potassium tetracyanothallate(III) (I41/a)
functional: r2SCAN+rVV10
formation enthalpy: 0.34 eV atom⁻¹

Y3RuGe2 (Pnma)
functional: r2SCAN meta-GGA
formation enthalpy: -0.81 eV atom⁻¹

FeTiTaO6 (P42nm)
functional: r2SCAN+U
formation enthalpy: -2.81 eV atom⁻¹

In3AlN4 (Cm)
functional: r2SCANh
formation enthalpy: -0.42 eV atom⁻¹